Calculated properties

CsCaSbBr6 (P312, #149) was studied in PET-OMAD-S (machine-learned potential), where its arithmetic mean of the Voigt and Reuss shear moduli equals 3.72 GPa, its VRH Young's modulus equals 10.07 GPa, its elastic stiffness constant C11 equals 18.74 GPa, its elastic stiffness constant C12 equals 12.41 GPa, its elastic stiffness constant C13 equals 6.44 GPa and its elastic stiffness constant C33 equals 17.28 GPa. Within PBEsol, IrCoSi2 (P21, #4) is found to have an arithmetic mean of the Voigt and Reuss shear moduli of 93.62 GPa, a VRH Young's modulus of 250.7 GPa, a Poisson's ratio (Voigt–Reuss–Hill average) of 0.339, a polycrystalline longitudinal elastic wave velocity vl of 6.009 km/s, a transverse acoustic velocity vT in polycrystalline form of 2.967 km/s and an elastic Debye temperature θD of 433.2 K.